Simulation summary

Within r²SCAN, La2Rh2In [#127] is found to have a formation energy of -0.78 eV/atom. Within RPBE, a Ni7Ir3(11-2) slab [#12] is found to have an adsorption energy of H by RPBE of -0.47 eV, an adsorption energy of OH by RPBE of 0.26 eV and an adsorption energy of H less that of OH by RPBE of -0.73 eV. Within r²SCAN+rVV10, Sc7SbS5 [#63] is found to have an elongation of the equilibrium shape of 1.26, a flatness of the equilibrium shape of 1.056, a share of the equilibrium shape on its main form of face of 55 %, a mean surface energy of the equilibrium shape of 1.03 J/m², a formation energy of a 5 nm particle of -1.693 eV per atom and a sphericity of the equilibrium shape of 0.87. Within r²SCAN, a PrPdIn5(112) slab [#123] (remark: on (112), with the saddle 0.16 eV below the gas) is found to have a barrier to splitting gaseous H2S in r2SCAN of 0.00 eV. Be2Sn2As3P [#5] was studied in r²SCAN+rVV10, where its shear modulus equals 49 GPa and its Young's modulus equals 120 GPa. Within r²SCAN, NaCaAlSi2O7 [#4] is found to have a shear modulus of 49 GPa and a Young's modulus of 124 GPa. The (301) surface of tetragonal Mo5Si3 [I4/mcm] was studied in GGA-PBEsol, where its surface energy equals 2.82 J/m2. Within r²SCAN, F in an interstitial position (F_i) in pyrochlore Gd2Ru2O7 (remark: may include the filling of a band) is found to have a binding energy of one added F atom of 1.37 eV.